Computed values

a-(Al₂O₃)₀.₃₀₇(CaO)₀.₄₉₇(SiO₂)₀.₁₉₆; r²SCAN+rVV10 (remark: a learned potential made the glass); density 2.941 g cm⁻³; E 93.7 GPa; cation coordination number (mean) 4.93; avg. bond length 2.052 Å; formation energy -3.27 eV atom⁻¹